We ran r2SCAN on InBiS2 (space group C2/m) and found that its cell volume per atom is 26.1 Å^3/atom. When Zn2Ga2Sn2Sb5P (space group C2) is calculated with PBEsol, the cell volume per atom is 28.7 Å^3/atom. We ran r2SCAN on hexagonal CdBaOSe (space group No. 186) (under biaxial strain of +0.75% in the (0001) plane) and found that its length of lattice vector a is 4.341 Å, its c lattice constant is 12.57 Å, its density is 5.583 g/cm³, its average nearest-neighbour interatomic distance is 2.384 Å, its min. Cd–1NN distance is 2.125 Å and its maximum first-shell bond length around cadmium is 2.125 Å. When monoclinic Ag2Ru4WTa (space group No. 12) is calculated with PBEsol, the formation energy from the elements is 0.21 eV per atom. We ran HSE06 on tetragonal InZn2AgSe4 (space group No. 121) (under biaxial strain of -4.5% in the (001) plane) and found that its computed band gap is 1.37 eV. We ran r2SCAN on orthorhombic Pt2PdMnO6 (space group No. 65) (remark: not the ground state) and found that its density is 9.480 g/cm³, its average nearest-neighbour interatomic distance is 2.021 Å, its length of lattice vector a is 7.127 Å, its b is 10.04 Å, its c lattice constant is 3.171 Å and its mean bond length at the Pt site for 4-fold coordination is 2.021 Å. When rhombohedral SnNiO3 (space group No. 161) is calculated with PET-OMat-S (machine-learned potential) (remark: not the ground state), the bulk modulus B is 167 GPa. When tetragonal Zn3Cd2S4Se (space group No. 119) (keeping the Mg2Zn3S4Se lattice) is calculated with r2SCAN+D4 (remark: without LO-TO splitting), the highest-frequency Γ mode without LO–TO splitting is 334 cm^-1. When tetragonal NbW2Ta2 (space group No. 107) is calculated with PET-OMAD-S (machine-learned potential), the lowest Γ-point phonon frequency excluding acoustic modes (imaginary reported as negative) is 78.84 cm^-1. When tetragonal Ba4PBiO (space group No. 107) is calculated with PBEsol, the formation energy from the elements is -1.50 eV per atom. We ran SevenNet-0 (machine-learned potential) on tetragonal GaSr2O4 (space group No. 139) (keeping the Sr2AlO4 lattice) (remark: without LO-TO splitting) and found that its highest-frequency Γ mode without LO–TO splitting is 651 cm^-1. We ran LDA on rhombohedral BSe (space group No. 166) (under biaxial strain of -1% in the (0001) plane) and found that its cell volume per atom is 15.5 Å^3/atom. We ran r2SCAN on Ba2MgCd3Ge4 (space group C222) (+0.5% biaxial strain in the (001) plane) (remark: doubtful) and found that its density of states within about 0.2 eV of the Fermi energy is 0.290 states/eV per atom. We ran EAM (force field) on cubic Ni4PdW (space group No. 216) (remark: without LO-TO splitting) and found that its highest-frequency Γ mode without LO–TO splitting is 427 cm^-1. We ran HSE06 on cubic Ag7Ir (space group No. 225) and found that its computed band gap is 0.00 eV. We ran PBEsol on tetragonal ZnCd2Mg3S6 (space group No. 115) and found that its bulk modulus B is 62 GPa. When trigonal Zn5CdS4Se2 (space group No. 156) is calculated with r2SCAN, the lowest Γ-point phonon frequency excluding acoustic modes (imaginary reported as negative) is 29.63 cm^-1. We ran PBEsol on orthorhombic MoVN2 (space group No. 58) and found that its lowest Γ-point phonon frequency excluding acoustic modes (imaginary reported as negative) is 121.6 cm^-1, its λep is 0.840 and its electronic MFP λe (T = 300 K) is 3.495 nm. We ran HSE06 on CrFePt2 (space group I-4m2) and found that its magnetization M is 0.02 μB per atom. We ran HLE16 on tetragonal Al4GaP5 (space group No. 119) and found that its me* is 0.37 m_e. When monoclinic Ga2AsSb (space group No. 8) (uniaxial [100] strain of +3%) is calculated with CAM-B3LYP, the computed band gap is 2.85 eV. Experimentally, unstrained GaAs0.5Sb0.5 (alloy, F-43m) has a band gap of 0.81 eV. When orthorhombic SrS2 (space group No. 71) is calculated with PBEsol, the cell volume per atom is 25.5 Å^3/atom. We ran PBEsol on BaAgZn2 (space group R-3m) and found that its product of resistivity and electron mean free path, averaged over directions is 13.11 10⁻¹⁶ Ω m², its in-plane ρλ product is 11.39 10⁻¹⁶ Ω m², its ρλ figure of merit for c-axis transport is 18.79 10⁻¹⁶ Ω m², its Poisson's ratio νH in the Hill approximation is 0.352, its longitudinal sound velocity vl (polycrystalline) is 3.170 km s⁻¹ and its isotropic aggregate VS is 1.513 km s⁻¹. When monoclinic Sn5Se3Te2 (space group No. 12) (keeping the Pb5Se3Te2 lattice) is calculated with HSE06, the computed min. direct gap is 0.248 eV.